## KMgSb (P4/nmm, tetragonal)
r2SCAN results
heat of formation: -0.8 eV per atom

## alpha-PdBi2 (C2/m), interstitial H
r2SCAN results
H binding energy (one added atom): -0.61 eV
change in cell volume induced by one extra hydrogen atom: 5.8 Å³
net spin moment change of the simulation cell after inserting one hydrogen atom: 0.00 μ_B

## YZrB4 (Pmmm, orthorhombic)
r2SCAN results
heat of formation: -0.8 eV per atom

## AgSbSe2 (Pnma, orthorhombic)
r2SCAN+rVV10 results
crystallographic density D_x: 6.08 g cm⁻³
decomposition energy ΔE_d (compound minus competing phases): 27 meV per atom
E_coh: 3.03 eV per atom
experiment: AgSbSe2 (halite, Fm-3m): density = 6.6 g/cm³